First-principles data

löllingite-type RuAs2, +0.75% uniaxial strain along [010] / HSE06+D3(BJ)-ATM / calculated Eg 1.11 eV [measured: unstrained RuAs2 (Pnnm): optical gap 0.8 eV (300 K, direct, approximate)]